Calculated properties

Formula  Symmetry  System  Method  Result  measured
LiBiO2  R-3m  -  r²SCAN  calculated minimum direct band gap 1.818 eV  -
wurtzite aluminum phosphide  P6$_{3}$mc, no. 186  -2% uniaxial strain along [1-100]  GGA-PBEsol  lattice parameter a 3.811 Å; unit-cell edge length c 6.360 Å; volumetric mass density 2.374 g/cm3; mean nearest-neighbor separation 2.350 Å; d$_{min}$(Al–first shell) 2.350 Å; maximum distance from Al to its first-shell neighbors 2.374 Å  unstrained AlP (cubic, F-43m): density = 2.4 g/cm³ (300 K)
TiPBr  P-6m2  +1.5% biaxial strain in the (0001) plane  rVV10  E$_{strained}$ − E$_{unstrained}$ 4.600 meV/atom; average in-plane stress (σ$_{xx}$ + σ$_{yy}$)/2 (tensile > 0) 2.041 GPa  -
CrMoCN  P$\bar{6}$m2, no. 187  at 8 GPa  PET-MAD-S 1.6 (machine-learned potential)  volume per atom 9.0 A^3/atom  -